Simulation summary

formula, system, method, remark, result
amorphous HfO2 with 6.7 OH per nm², "reaction O-H* + AlMe2(OiPr) → O-AlMe(OiPr)* + CH4 (first ligand exchange), 1.19 nm² cell", r²SCAN+rVV10, one patch of a glass that a learned potential made, "zero-point correction to E_a from the adsorbed state -0.04 eV; zero-point vibrational contribution to the energy of the activated complex, relative to the separated reactants 0.00 eV; ZPE shift of the initial-state adsorption energy (before reaction) 0.04 eV; zero-point vibrational contribution to the energy of reaction, from isolated reactants to isolated products 0.05 eV"
"hydroxylated α-Al2O3 substrate, (0001) face, bridging OH site density 15.3 nm⁻²", "reaction O-H* + O-AlMe2* → (O)2AlMe* + CH4 (later ligand exchange; following O-H* + AlMe3 → O-AlMe2* + CH4; the grafted Al is bonded to one O and one OH of the surface), 1.37 nm² cell", r²SCAN+rVV10, -, zero-point energy correction to the activation energy -0.13 eV; zero-point vibrational energy (ZPVE) correction to the reaction energy for forming the separated products -0.06 eV
β-Si3N4(0001) with NH2 and NH coverages of 6.0 and 6.0 nm⁻², "etch step (*N)2(*NH)SiF + HF(g) + H2O(g) → (*N)2SiF2···*NH2 + H2O(g) (HF adding across the Si-N back bond (to *NH), with H2O as the proton's relay; biaxially strained by +4%), 1.62 nm² cell", r²SCAN+rVV10, the saddle covers only part of the step, "ZPE(TS) − ZPE(adsorbed reactant) -0.10 eV; zero-point energy difference, transition state minus isolated reactants 0.08 eV"
otherwise H-covered 4H-SiC(0001) with bilayer steps, "reaction C2H4(g) → C2H4* (addition to dangling bonds; one C atom bonds to each site) at an atom of a step's edge and the lower terrace's nearest (bare C and bare Si), 2.62 nm² cell", r²SCAN+rVV10, -, "zero-point correction to E_a from the adsorbed state 0.02 eV; zero-point vibrational contribution to the energy of the activated complex, relative to the separated reactants 0.03 eV; ZPE shift of the initial-state adsorption energy (before reaction) 0.01 eV; zero-point energy correction to the reaction energy from the separated reactants to the product 0.18 eV"
α-cristobalite SiO2(101) with 4.9 single silanols per nm², "etch step (*O)3Si(OCH3) + HF(g) → (*O)3SiF + CH3OH(g) (HF replacing OCH3), 1.63 nm² cell", r²SCAN+rVV10, -, "ZPE(TS) − ZPE(adsorbed reactant) 0.01 eV; zero-point energy difference, transition state minus isolated reactants 0.10 eV; zero-point energy term in the adsorption energy of the pre-reaction complex 0.09 eV; vibrational zero-point energy of the separated products relative to that of the separated reactants 0.06 eV"
otherwise clean Si(001)-2×1, "reaction CH2* → CH* + H* (decomposition of an adsorbed fragment; the group's H moves to a surface Si atom that is two bonds from its site) bridging the two atoms of one dimer (Si and Si), 2.36 nm² cell", r²SCAN+rVV10, -, zero-point energy correction to the activation energy -0.18 eV; zero-point vibrational energy (ZPVE) correction to the reaction energy -0.08 eV
uncovered Cu(111) surface, "reaction F* + H* → HF (ligand's removal by adsorbed hydrogen; following HF → F* + H*), 0.88 nm² cell", r²SCAN+rVV10, -, zero-point energy correction to the activation energy -0.09 eV; zero-point vibrational energy (ZPVE) correction to the reaction energy for forming the separated products 0.04 eV
"otherwise H-covered GaN(0001), with one Sc atom in the nearest like top site that isn't bonded to the site", "reaction NH2* + H* → NH3(g) (recombinative desorption) at two neighbouring top atoms (Ga-NH2 and Ga-H), H on three top atoms in four, 1.05 nm² cell", r²SCAN+rVV10, the surface rearranged as it relaxed, zero-point energy correction to the activation energy -0.07 eV; zero-point vibrational energy (ZPVE) correction to the reaction energy for forming the separated products -0.01 eV
"Mo(110)-(2×1)-O surface (0.5 ML, threefold hollow sites)", "reaction Ti(NMe2)4 → Ti(NMe2)3* + NMe2* (dissociative adsorption), 1.12 nm² cell", r²SCAN+rVV10, -, "zero-point correction to E_a from the adsorbed state -0.02 eV; zero-point vibrational contribution to the energy of the activated complex, relative to the separated reactants 0.02 eV; ZPE shift of the initial-state adsorption energy (before reaction) 0.03 eV; zero-point energy correction to the reaction energy from the separated reactants to the product 0.02 eV"
clean wurtzite ZnO(10-10) surface, "etch step COF2(g) → COF (on 1 O and 1 Zn) + F (on 2 Zn) (COF2 breaking its C-F bond), 1.34 nm² cell", r²SCAN+rVV10, the path starts from an adduct; the saddle covers only a later part of the step, ZPE(TS) − ZPE(adsorbed reactant) -0.02 eV
"clean Si0.5Ge0.5(001)-2×1, strained to the lattice of Si (−2.0%)", "reaction Al (adatom) + Si (top layer) → Al (top layer) + Si (adatom) (an adatom's exchange into the top layer), 2.36 nm² cell", r²SCAN+rVV10, one random arrangement of the alloy, zero-point energy correction to the activation energy -0.03 eV; zero-point vibrational energy (ZPVE) correction to the reaction energy -0.02 eV
clean Ge(111)-2×2 with adatoms, "reaction SiH2Cl2(g) → SiHCl2* + H* (dissociative adsorption; SiHCl2 goes to the Ge rest atom and H to the Ge adatom) at an adatom and the nearest rest atom (bare Ge and bare Ge), 1.66 nm² cell", r²SCAN+rVV10, -, "zero-point correction to E_a from the adsorbed state -0.04 eV; zero-point vibrational contribution to the energy of the activated complex, relative to the separated reactants -0.03 eV; ZPE shift of the initial-state adsorption energy (before reaction) 0.01 eV; zero-point energy correction to the reaction energy from the separated reactants to the product -0.03 eV"